strained cells' stresses (r2SCAN+rVV10) gives orthorhombic ZnSnN$_{2}$ (No. 33) (temperature: 600, carriers: holes, doping: 19) a P-wave modulus (AMSET input) of 248 GPa.

strained cells' stresses (r2SCAN) predicts that KLiO (No. 64) (temperature: 300, bands: hse06, carriers: electrons, doping: 19) has a P-wave modulus (AMSET input) of 65 GPa.

strained cells' stresses (r2SCAN+rVV10) gives In$_{4}$Se$_{3}$ (No. 58) a P-wave modulus (AMSET input) of 58 GPa.

strained cells' stresses (r2SCAN+rVV10) gives WSeS (No. 62) (temperature: 300, bands: hse06, carriers: holes, doping: 19) a P-wave modulus (AMSET input) of 106 GPa.

strained cells' stresses (r2SCAN) predicts that Cu4HfSe4 (I-42m) has a P-wave modulus (AMSET input) of 108 GPa.

strained cells' stresses (r2SCAN) predicts that InGeSe (No. 166) (temperature: 600, bands: hse06, carriers: holes, doping: 19) has a P-wave modulus (AMSET input) of 46 GPa.

strained cells' stresses (r2SCAN+rVV10) gives MgZn4S5 (I-4) (temperature: 600, bands: hse06, carriers: electrons, doping: 19) a P-wave modulus (AMSET input) of 118 GPa.

strained cells' stresses (r2SCAN+rVV10) gives Ge2TeSe (R3m) (temperature: 900, bands: hse06, carriers: electrons, doping: 19) a P-wave modulus (AMSET input) of 74 GPa.

strained cells' stresses (r2SCAN+rVV10) gives Mg(OH)F (No. 62) a P-wave modulus (AMSET input) of 153 GPa.

strained cells' stresses (r2SCAN) predicts that BaIn$_{2}$As$_{2}$ (No. 10) has a P-wave modulus (AMSET input) of 84 GPa.

strained cells' stresses (r2SCAN+rVV10) gives orthorhombic InS a P-wave modulus (AMSET input) of 63 GPa.

strained cells' stresses (r2SCAN) predicts that MgAs$_{2}$ (No. 98) has a P-wave modulus (AMSET input) of 70 GPa.

strained cells' stresses (r2SCAN) predicts that Bi2In4S9 (P-3c1) has a P-wave modulus (AMSET input) of 109 GPa.

strained cells' stresses (r2SCAN+rVV10) gives Mg$_{4}$Te$_{3}$Se (No. 215) (temperature: 300, bands: hse06, carriers: electrons, doping: 19) a P-wave modulus (AMSET input) of 60 GPa.

strained cells' stresses (r2SCAN+rVV10) predicts that RbSbBrF3 (P-1) has a P-wave modulus (AMSET input) of 36 GPa.

strained cells' stresses (r2SCAN+rVV10) gives Ce$_{3}$Pt$_{3}$Sb$_{4}$ (No. 220) a P-wave modulus (AMSET input) of 177 GPa.

strained cells' stresses (r2SCAN+rVV10) gives SnS (No. 62) (temperature: 300, carriers: holes, doping: 19) a P-wave modulus (AMSET input) of 62 GPa.

strained cells' stresses (r2SCAN+rVV10) predicts that SnSi$_{2}$Te$_{6}$ (No. 15) (temperature: 300, bands: hse06, carriers: holes, doping: 19) has a P-wave modulus (AMSET input) of 36 GPa.

strained cells' stresses (r2SCAN+rVV10) gives Ba$_{3}$Sn$_{2}$ (No. 96) a P-wave modulus (AMSET input) of 53 GPa.

strained cells' stresses (r2SCAN+rVV10) predicts that K$_{2}$PtSe$_{2}$ (No. 71) has a P-wave modulus (AMSET input) of 62 GPa.

strained cells' stresses (r2SCAN+U) predicts that RbCuO$_{2}$ (No. 63) has a P-wave modulus (AMSET input) of 59 GPa.

strained cells' stresses (r2SCAN+rVV10) gives TlYTe$_{2}$ (No. 166) a P-wave modulus (AMSET input) of 65 GPa.

strained cells' stresses (r2SCAN+rVV10) predicts that ZnInON (No. 29) has a P-wave modulus (AMSET input) of 202 GPa.

strained cells' stresses (r2SCAN+rVV10) predicts that BaSiP$_{2}$ (No. 15) (temperature: 600, bands: hse06, carriers: holes, doping: 19) has a P-wave modulus (AMSET input) of 106 GPa.